compound, symmetry, case, functional, remark, result
Ru-Ni-Cu compound Ru₂Ni₂Cu₃, R3m, "Ag substitutional on Ru (Ag(Ru)) (next to 6 Cu and 6 Ru), 12.5% Ag", MS0, -, electronic density of states near the Fermi level (within about 0.4 eV) 0.827 states/eV per atom
ZnW₈N₉ (zinc tungsten nitride), R3m, close pair, N12, "doubtful: the average over energy may be far from the value at the Fermi level itself, and can even change the other way", electronic density of states near the Fermi level (within about 0.4 eV) 0.420 states/eV per atom
Sr-Mg-Zn compound Sr₄MgZn₃, Pmm2, "Hf substitutional on Sr (Hf(Sr)) (next to 2 Mg and 5 Zn), 1 in 16", r²SCAN, -, electronic density of states near the Fermi level (within about 0.4 eV) 0.820 states/eV per atom
Pd-Cu-In compound Pd₁₂CuIn₃, P4/mmm, "Ag substitutional on Pd (Ag(Pd)) (site 1 of 5), 1 in 24", HSE, -, electronic density of states near the Fermi level (within about 0.4 eV) 0.477 states/eV per atom
SrRuGe₃ (strontium ruthenium germanide), I4mm, "Os substitutional on Ru (Os(Ru)), 1 in 5", r2SCAN+SOC, -, electronic density of states near the Fermi level (within about 0.4 eV) 0.512 states/eV per atom
Pt5Cu3, P1, "Pd substituting for Pt (site 4 of 5), 1 in 15", HSE, -, electronic density of states near the Fermi level (within about 0.4 eV) 0.550 states/eV per atom
Hf-Ru-In compound HfRu₂In, P4/mmm, -, HSE, -, electronic density of states near the Fermi level (within about 0.4 eV) 0.409 states/eV per atom
Ti-Cu-Al compound Ti₆CuAl, P6̄m2, -, LDA, -, electronic density of states near the Fermi level (within about 0.4 eV) 1.329 states/eV per atom
Pd-Au-Sn compound Pd₈AuSn₂, Immm, "neutral vacant Pd site (Va(Pd)) (next to 1 Au, 8 Pd and 3 Sn), 33-atom cell", HSE, -, electronic density of states near the Fermi level (within about 0.4 eV) 0.286 states/eV per atom
Cr-Rh compound Cr₂Rh, Fd3̄m, "Au substitutional on Rh (Au(Rh)), 1 in 8", GGA-PBEsol, -, electronic density of states near the Fermi level (within about 0.4 eV) 0.926 states/eV per atom
Hf₂CSb, R3̄m, "Ge substitutional on Sb (Ge(Sb)), 1 in 7", optB88-vdW, -, electronic density of states near the Fermi level (within about 0.4 eV) 0.525 states/eV per atom
MAX-phase Nb₂GaC, -, "Pt substitutional on Ga (Pt(Ga)), 1 in 8", GGA-PBEsol, -, electronic density of states near the Fermi level (within about 0.4 eV) 0.397 states/eV per atom
Sc₄CSe₃, Cmmm, "neutral vacant Sc site (Va(Sc)) (13-fold site), 32-atom cell", GGA-PBEsol, -, electronic density of states near the Fermi level (within about 0.4 eV) 0.313 states/eV per atom
TaW4Mo, P21/m, -, HSE, -, electronic density of states near the Fermi level (within about 0.4 eV) 0.314 states/eV per atom
SrAg8Ga4, C2/m, "neutral Ag vacancy (10-fold site), 26-atom cell", MS1, -, electronic density of states near the Fermi level (within about 0.4 eV) 0.315 states/eV per atom
anti-CdI2-type Ti2O, P-3m1, "Pb substituting for Ti, 1 in 18", TM, -, electronic density of states near the Fermi level (within about 0.4 eV) 0.438 states/eV per atom
LaYBiTe (lanthanum yttrium bismuth telluride), R3m, -, HSE, -, electronic density of states near the Fermi level (within about 0.4 eV) 0.363 states/eV per atom
Nb-Co-Al compound NbCo₄Al, F4̄3m, "Ta substitutional on Nb (Ta(Nb)), 1 in 4", GGA-PBEsol, -, electronic density of states near the Fermi level (within about 0.4 eV) 1.232 states/eV per atom; spin polarization near the Fermi level -13.59 %; largest on-site spin moment 0.303 μB
Pt2PdCu3, P4/mmm, -, GAM, -, electronic density of states near the Fermi level (within about 0.4 eV) 0.924 states/eV per atom
MgFePd6, P4/mmm, -, OFR2, -, electronic density of states near the Fermi level (within about 0.4 eV) 0.825 states/eV per atom; spin polarization near the Fermi level -13.13 %; largest on-site spin moment 3.263 μB
CrB-type ScSi, Cmcm, "W substituting for Sc, 1 in 14", GGA-PBEsol, -, electronic density of states near the Fermi level (within about 0.4 eV) 0.518 states/eV per atom
Sc-Co-Au compound Sc₃CoAu₂, P4/mmm, -, BEEF-vdW, -, electronic density of states near the Fermi level (within about 0.4 eV) 0.747 states/eV per atom; spin polarization near the Fermi level 2.43 %; largest on-site spin moment 0.859 μB
Mg₃Sc₉O₂ (magnesium scandium oxide), P3̄m1, "Ni substitutional on Mg (Ni(Mg)) (site 1 of 2), 1 in 6", HSE12s, -, electronic density of states near the Fermi level (within about 0.4 eV) 0.676 states/eV per atom
Sc-Zr-Ga compound ScZrGa₄, Imm2, -, rev-vdW-DF2, -, electronic density of states near the Fermi level (within about 0.4 eV) 0.417 states/eV per atom